Computed values

Al$_{4}$SSe$_{2}$Te (space group R3m); DFT (LDA); m$_{h}$* (harmonic average over directions): 0.303 m₀; G$_{H}$: 19.18 GPa; isotropic Young's modulus in the Voigt–Reuss–Hill (VRH) scheme: 47.73 GPa; elastic constant C$_{11}$: 97.61 GPa; elastic constant C$_{12}$: 24.97 GPa
CdS$_{2}$Sn (space group Cm); DFT (LDA) (remark: doubtful: the gap is so narrow that the bands may be crossed or inverted); theoretical direct gap E$_{g}$,dir: 0.804 eV
FeCo2Ni (space group Cmmm), -1.5% biaxial strain in the (001) plane; DFT (r2SCAN); net magnetization: 1.8 μB per atom
ordered Ge$_{0.1875}$Si$_{0.8125}$ (space group Cm), ε$_{biax}$ = -0.8% in the (001) plane; PET-OMAD-S (machine-learned potential); average volume per atom: 20 Å3/atom